At the RS-DDH level, BeH2 in I-42d (-2.4% uniaxial strain along [100]) shows a calculated energy gap of 6.87 eV.

At the MS1 level, ZnAuCuGeTe4 in No. 82 shows a calculated energy gap of 0.00 eV.